Computed values

At the r2SCAN meta-GGA level, Cu₆Sn (space group R3̄m, No. 166) (+1.5% equibiaxial strain in (101̄0)) shows an ε_zz (z normal to the (101̄0) plane) of -2.046 %. According to r2SCAN meta-GGA, Zr3TaNb8 (space group R3m) (-0.5% biaxial strain in the (10-10) plane) has an ε_zz (z normal to the (101̄0) plane) of 0.686 %. According to r2SCAN meta-GGA, Ir₂Ni₂Ru₃ (space group R3̄m, No. 166) (+1% equibiaxial strain in (101̄0)) has an ε_zz (z normal to the (101̄0) plane) of -0.628 %. At the HSE06 hybrid DFT level, HgCd3Se2Te2 (space group R3m) (-2% biaxial strain in the (10-10) plane) shows an ε_zz (z normal to the (101̄0) plane) of 2.004 %. According to r2SCAN meta-GGA, C₂HfTa (space group R3̄m, No. 166) (-1% equibiaxial strain in (101̄0)) has an ε_zz (z normal to the (101̄0) plane) of 0.560 %. At the DFT (PBEsol) level, Ga7P5Sb2 (space group R3m) (-1.5% biaxial strain in the (10-10) plane) shows an ε_zz (z normal to the (101̄0) plane) of 1.092 %. According to r2SCAN meta-GGA, S₂Sc₃ (space group R3̄m, No. 166) (-4.5% equibiaxial strain in (101̄0)) has an ε_zz (z normal to the (101̄0) plane) of 3.551 %. According to HSE06 hybrid DFT, HgZnO2 (space group R-3m) (-0.8% biaxial strain in the (10-10) plane) (remark: doubtful: a label or description may not fit the structure that was computed) has an ε_zz (z normal to the (101̄0) plane) of 0.754 %.